We ran r2SCAN on a Ga atom (bonded to 4 O at 1.81 to 1.93 Å) in low-density a-InGaZnO4 (ρ = 5.53 g/cm³) (defect-free, quenched sample 7) (remark: such values missed their lab check; a learned potential made the glass) and found that its gallium-71 quadrupolar coupling C_Q is 19.5 MHz and its electric-field-gradient (EFG) asymmetry η is 0.84.